Calculated properties

[RPBE] S at the Σ11 (332)[1-10] symmetric tilt grain boundary in bcc Mo, one solute atom per 0.93 nm² (remark: the same calculation in r2SCAN missed its lab check): segregation energy at the most stable site, relative to a substitutional site in bulk Mo (negative = favorable segregation) = -1.96 eV